[BEEF-vdW] AgBHg2Se4 (space group I-4), substitutional Mg impurity at the Ag site (Mg_Ag), 1 in 4 (remark: doubtful: it includes the strain energy of another functional's geometry): energy of substitution = -1.9 eV
[MS1] MgZn5S5Se (space group P3m1), Bi substituting for Se, 1 in 4 (remark: doubtful: it includes the strain energy of another functional's geometry): energy of substitution = 3.0 eV
[DFT (r2SCAN)] Ca3RhZn3 intermetallic (space group P-1), substitutional Sr impurity at the Ca site (Sr_Ca) (8-fold site), 1 in 12 (remark: doubtful: it includes the strain energy of another functional's geometry): energy of substitution = 0.2 eV
[DFT (r2SCAN)] TaPd intermetallic (space group P4/nmm), substitutional Pb impurity at the Ta site (Pb_Ta), 1 in 16: energy of substitution = 1.2 eV
[BEEF-vdW] Hg5SeTe4 (space group Cm), substitutional Ag impurity at the Hg site (Ag_Hg) (site 5 of 5), 1 in 15 (remark: doubtful: it includes the strain energy of another functional's geometry): energy of substitution = 0.2 eV
[DFT (r2SCAN)] Cs2CaI4 (space group I4/mmm), Br substituting for I (2-fold site), 1 in 20: energy of substitution = -0.4 eV
[DFT-PBEsol] La3SnO2 (lanthanum tin oxide) (space group I4/mmm), substitutional N impurity at the O site (N_O), 1 in 10: energy of substitution = 2.7 eV
[HSE06+D3(BJ)] orthorhombic CuGeO3, substitutional Te impurity at the Cu site (Te_Cu), 1 in 8 (remark: not the ground state; doubtful: it includes the strain energy of another functional's geometry): energy of substitution = 2.9 eV
[SOGGA] A15 PtTi3, substitutional Ca impurity at the Pt site (Ca_Pt), 1 in 8: energy of substitution = 5.8 eV
[r2SCAN+rVV10] TaCo7 intermetallic (space group Fm-3m), substitutional Hf impurity at the Ta site (Hf_Ta), 1 in 4: energy of substitution = -0.2 eV
[DFT-PBEsol] Y2Ni4AlSi3 (yttrium nickel aluminum silicide) (space group C222), substitutional Ge impurity at the Si site (Ge_Si) (4-fold site), 1 in 9: energy of substitution = 0.3 eV
[DFT-PBEsol] MnFe3N4 (space group I-42m), Co substituting for Mn, 1 in 4: energy of substitution = 0.6 eV
[rVV10] Bi4Sb2S2Te7 (space group P1), Cd substituting for Bi (site 3 of 4), 1 in 8: energy of substitution = 0.3 eV
[rVV10] Bi4GeTe7 (space group P-3m1), substitutional Er impurity at the Bi site (Er_Bi) (site 2 of 2), 1 in 12 (remark: doubtful): energy of substitution = -2.7 eV
[DFT (r2SCAN)] As3BGaIn (space group Imm2), substitutional Ge impurity at the As site (Ge_As) (next to 2 B), 1 in 15: energy of substitution = 0.7 eV
[DFT (r2SCAN)] B2 AlPd, substitutional Ni impurity at the Pd site (Ni_Pd), 1 in 16: energy of substitution = 0.6 eV
[PET-OMat-S (machine-learned potential)] Mg3Y3Ir2Zn (space group P31m), La substituting for Y, 1 in 9: energy of substitution = 0.1 eV
[PET-OMAD-S (machine-learned potential)] Ge2Si2TaTi3 (space group Pmm2), substitutional Mo impurity at the Ta site (Mo_Ta), 1 in 4: energy of substitution = 0.3 eV
[hybrid DFT (HSE06)] Ba2BiTaO6 (space group C2/m), Ni substituting for Bi, 1 in 4: energy of substitution = 0.2 eV
[rMS-RPBEl] CaCu2O4Sb2Se2 (space group C2/m), substitutional Bi impurity at the Sb site (Bi_Sb), 1 in 8 (remark: doubtful: it includes the strain energy of another functional's geometry): energy of substitution = 0.4 eV
[hybrid DFT (HSE06)] Sc3In7 intermetallic (space group P-1), substitutional Zr impurity at the Sc site (Zr_Sc) (next to 10 In and 2 Sc), 1 in 9: energy of substitution = 0.1 eV
[r2SCAN+D3(BJ)] wurtsalt N2ZnZr, substitutional P impurity at the N site (P_N) (6-fold site), 1 in 18: energy of substitution = 1.3 eV
[r2SCAN-L] hexagonal OZr, substitutional Lu impurity at the Zr site (Lu_Zr) (6-fold site), 1 in 18 (remark: doubtful: it includes the strain energy of another functional's geometry): energy of substitution = -0.4 eV
[PET-OMat-S (machine-learned potential)] 1T-PdSe2 (space group P-3m1), substitutional Ni impurity at the Pd site (Ni_Pd), 1 in 9 (remark: doubtful: it includes the strain energy of another functional's geometry): energy of substitution = 0.1 eV
[DFT-PBEsol] Mg2YPd5 intermetallic (space group I4/mmm), substitutional Sn impurity at the Mg site (Sn_Mg), 1 in 8: energy of substitution = -0.2 eV
[HSE06+D3(BJ)] S6Se4Sn4Ta (space group P3m1), substitutional As impurity at the S site (As_S) (site 6 of 6), 1 in 18: energy of substitution = 2.2 eV
[PET-OMat-S (machine-learned potential)] MnTe2 (space group P-3m1), Ga substituting for Mn, 1 in 9 (remark: doubtful: it includes the strain energy of another functional's geometry): energy of substitution = 0.4 eV
[hybrid DFT (HSE06)] gamma2-Mn5Al8 (space group R3m), Fe substituting for Mn (next to 6 Al and 6 Mn), 1 in 10 (remark: doubtful): energy of substitution = -0.4 eV
[MS0] La2ZnTiO6 (lanthanum zinc titanium oxide) (space group P2_1/c), substitutional Cl impurity at the O site (Cl_O) (site 3 of 3), 1 in 24 (remark: doubtful: it includes the strain energy of another functional's geometry): energy of substitution = 4.4 eV
[r2SCAN+D3(BJ)] SeSr6Te5 (space group C2/m), substitutional Bi impurity at the Te site (Bi_Te) (site 1 of 3), 1 in 15: energy of substitution = 2.9 eV
[r2SCAN+rVV10] Ta2PdS6 (tantalum palladium sulfide) (space group C2/m), substitutional Ge impurity at the S site (Ge_S) (site 3 of 3), 1 in 18 (remark: doubtful: it includes the strain energy of another functional's geometry): energy of substitution = 2.7 eV
[DFT-PBEsol] Zn3Ga2Se6 (zinc gallium selenide) (space group R3), substitutional S impurity at the Se site (S_Se) (site 1 of 4), 1 in 18: energy of substitution = -0.3 eV